Computed values

4H-SiC, arsenic substitutional on silicon paired with oxygen in an interstitial position (As_Si–O_i), 4H polytype, charge +1, C1 symmetry, local vibrational mode: the only one, an asymmetric C-O-Si stretch / r2SCAN meta-GGA / harmonic wavenumber ν̃ 1310 cm⁻¹ / ω_harm (¹⁶O→¹⁸O at defect O) 1266 cm⁻¹ / wavenumber ν̃ in the harmonic approximation (C-13 rather than C-12 at a site 1.38 Å away from the defect's O) 1293 cm⁻¹
wz-Al0.83Sc0.17N with a cation-site Ga concentration of 33.3%, stress-free, one quasi-random Al24Ga16Sc8N48 cell / DFT (PBEsol) / stiffened longitudinal acoustic velocity along c 8.51 km s⁻¹
amorphous InGaZnO_x (In/Ga/Zn molar ratio 3/1/2), O atom (bonded to 1 In, 1 Ga and 1 Zn; 3.90 Å from the defect) at interstitial H (charge +1; as a hydroxyl; nearest metals Zn at 2.3 Å, Zn at 2.3 Å, Zn at 2.5 Å, In at 2.6 Å and In at 2.7 Å) / LAK on r²SCAN geometries (remark: such values missed their lab check; a learned potential made the glass) / ¹⁷O QCC (C_Q) -3.80 MHz
[AgCl2]⁻ dissolved in water, linear, singlet / ωB97M-V/SMD//B3LYP-D4 with no outer waters / Ag–Cl Wiberg BO 0.33
AlEt3 adsorbed on bare cubic TaN(100), distorted, coverage 0.65 per nm², intact / r²SCAN+rVV10 (remark: the thin slab distorts; the surface is metastable, as it has a lower form) / q_ads (Bader, net) 0.07 e / change in work function on adsorption (ΔΦ) -0.20 eV
Si(100) 2×1 with both atoms of every dimer bearing one Cl, etch step (*Si)2(*SiCl)Si• + HBr(g) → (*Si)2(*SiCl)SiBr + H(g) (the dangling bond taking Br from HBr), 1.18 nm² cell / r²SCAN+rVV10 / length of the newly formed Si-Br bond in the product 2.22 Å
Ru(10-11) with adsorbed CH3C(CH3)CH3 / rev-vdW-DF2 / total net Bader charge summed over the adsorbate atoms -0.18 e / ΔWF on adsorption, 0.93 nm² per adsorbate -0.73 eV / top harmonic vibrational frequency of the adsorbed species 3010 cm⁻¹
amorphous InGaZnO_x (In/Ga/Zn molar ratio 1/3/2), O atom (bonded to 1 In, 1 Ga and 1 Zn at 1.83 to 2.08 Å), defect-free, quenched sample 7 / r2SCAN meta-GGA (remark: such values missed their lab check; a learned potential made the glass) / ¹⁷O QCC (C_Q) 4.98 MHz / ηQ 0.46
clean Pt(111), reaction Hf(NMe2)4 → C8H23HfN4* + H* (by C-H scission; Hf(NMe2)4 = tetrakis(dimethylamido)hafnium) at a full inhibitor layer of trimethoxy(propyl)silane (bound by Si(nPr)(OMe)3 → SiC6H15O3* + ½ H2; 1.8 per nm²), less one molecule per cell,, 1.67 nm² cell, gas at 10 Pa / transition-state theory on r²SCAN+rVV10 (remark: not checked against measurements; with estimated vibrations) / Arrhenius activation energy of the reaction from the adsorbed state at 250 °C 0.87 eV / log10 of the prefactor of the reaction from the adsorbed state in s⁻¹ at 250 °C 13.1 / log10 of the first-order rate constant for reaction of the adsorbed species, in s⁻¹, at 250 °C 4.7 / log10(k_rev/s⁻¹) at 250 °C 4.0 / log10 of the probability of reaction per gas-surface collision at 250 °C 0.0
clean Co(0001), reaction MoOF4 → MoF4* + O*, 0.84 nm² cell / rev-vdW-DF2//r²SCAN+rVV10 (remark: r2SCAN+rVV10 missed its lab check on barriers; a higher saddle may lie on the way; a lower path may exist; a structure isn't fully relaxed) / ΔETS (vs. separated reactants) -0.39 eV
P adlayer on the Si-terminated CoSi2(111) surface, 1.12 nm² cell / optB88-vdW//rev-vdW-DF2 (remark: not checked against measurements) / mean reaction energy per adsorbate for forming the adlayer from PH3(g) and H2(g), at 16.1 nm⁻² -0.41 eV
wurtzite AlN with Zn on 16.7% of the cation sites and Hf on 16.7% of the cation sites, (0001) film at +3% biaxial strain, one quasi-random Al32Zn8Hf8N48 cell / r²SCAN+rVV10 / mean Born effective charge of aluminum at right angles to the c axis 2.64 e / average Born effective charge of Al along the c axis 2.83 e / mean Born effective charge of zinc at right angles to the c axis 1.90 e / average Born effective charge of Zn along the c axis 2.01 e / mean Born effective charge of hafnium at right angles to the c axis 3.60 e / average Born effective charge of Hf along the c axis 4.36 e
clean Ag(111), ordered monolayer of the thiol C18H38S (R-SH → RS* + ½ H2, R = octadecyl), 3.97 molecules per nm², 2 per cell / rev-vdW-DF2 (remark: this kind of calculation missed its lab check; without the metal adatoms that real thiolates bind; such changes were mostly too negative) / work function difference (coated minus uncoated) -0.77 eV
hydroxylated monoclinic HfO2 (-111) facet with 2.3 terminal OH and 2.3 μ-OH groups per nm², intact adsorbed HF, coverage 0.76 per nm² / r²SCAN on r²SCAN+rVV10 geometries (remark: at best metastable, as a reacted form is lower) / vacuum level with the adsorbate relative to that of the adsorbate-free surface 0.11 eV
reaction Ti(N(CH3)2)2Cl2* → Ti(N(CH3)2)2Cl* + Cl* on N/Ti-terminated TiN(100) / rev-vdW-DF2 (remark: this method missed its lab check) / ETS − EIS, with the adsorbed reactant as initial state 1.12 eV / ETS relative to the gas-phase reactant -2.26 eV
wz-Al0.67Sc0.33N with a cation-site La concentration of 8.33%, (0001) film at 0% biaxial strain, one quasi-random Al28Sc16La4N48 cell / r²SCAN+rVV10 / effective coordination of Al atoms 4.0 / mean bond length of aluminum atoms 1.918 Å / effective coordination of Sc atoms 4.0 / mean bond length of scandium atoms 2.095 Å / effective coordination of La atoms 4.0 / mean bond length of lanthanum atoms 2.339 Å
wz-ZnO with a cation-site Ca concentration of 8.33%, (0001) film at +2% biaxial strain, one quasi-random Zn44Ca4O48 cell, single domain / DFT (PBEsol) (remark: the same calculation in r2SCAN+rVV10 missed its lab check) / piezoelectric modulus d33,f of a laterally clamped film along the surface normal 11.70 pm/V
hydrogen interstitial (H_i) in amorphous Ga2O3, 180-atom sample no. 5, Fermi level at the conduction band minimum, against ½H2 / r2SCAN meta-GGA (remark: a learned potential made the glass; the activation energy is too high, to judge by measurements) / ΔEf(min) + ΔEm(long-range) for charge state +1 0.97 eV
gas-phase dissociative ionization e⁻ + MeSO3H → CH2SO2OH + H⁺ + 2 e⁻, parent molecule: methanesulfonic acid / r²SCAN-D4//ωB97X-D3(BJ) (remark: not checked against measurements) / thermodynamic threshold (T = 0 K) 17.82 eV
GaAs [#216], ordered alloy with Mg on 1 of 8 Ga sites, neutral Ga7MgAs8 cell of symmetry F-43m, in shear on (111) along [11-2], other stresses relaxed / r2SCAN meta-GGA / stored elastic energy under 21% shear deformation 72.7 meV/atom / stored elastic energy under 24.5% shear deformation 95.9 meV/atom / stored elastic energy under 28% shear deformation 120.6 meV/atom / stored elastic energy under 31.5% shear deformation 146.3 meV/atom / stored elastic energy under 33.2% shear deformation 159.1 meV/atom / stored elastic energy under 35% shear deformation 171.2 meV/atom
bare W(110), reaction RuO4 → RuO3* + O* (dissociative adsorption), 1.13 nm² cell / r²SCAN+rVV10 (remark: a structure isn't fully relaxed; other bonds change too; the path was followed in a higher electronic state; the saddle covers only a later part of the step) / zero-point correction to the activation barrier, from the start of the path -0.02 eV
ionizing collision of an electron with a free PbCl2 molecule producing PbCl + Cl⁺ + 2e / PBE0-D3(BJ)//ωB97X-D3(BJ) (remark: not checked against measurements) / thermodynamic threshold (T = 0 K) 16.37 eV
180° DW on (31-40) in wurtzite-type CdS, an IDB* with a kink every 3½ cells, whose step moves those kinks, at -3% biaxial strain across the polar axis / r²SCAN+rVV10 / mean bond distance around Cd atoms in the domain interior 2.510 Å / Cd mean bond length (domain wall) 2.506 Å / mean bond length of Cd at the moving wall's transition state 2.503 Å
5-layer stack of MoS2 in AbA BcB CaC AcA CaC stacking, sites lettered from the bottom, anions in capitals / DFT-LDA (remark: not checked against measurements) / in-plane lattice parameter a constrained to the monolayer value 3.120 Å / out-of-plane potential difference (top minus bottom, in vacuum) -167.3 mV / out-of-plane polarization P_2D (positive upward) -1.481 pC/m